Calculated properties

In the lab, unstrained ZrS3 (monoclinic, P21/m) shows a density of 3.66 g/cm³ (298 K).
Task: estimate the HSE06+D3 result for ZrS3 [Cmcm] (+1.5% uniaxial strain along [001]).
Answer: a-axis length 5.105 Å, unit-cell edge length b 18.44 Å, lattice constant c 3.675 Å, density ρ 3.598 g/cm3, mean nearest-neighbour (NN) spacing 2.327 Å and smallest first-neighbour distance of zirconium 2.605 Å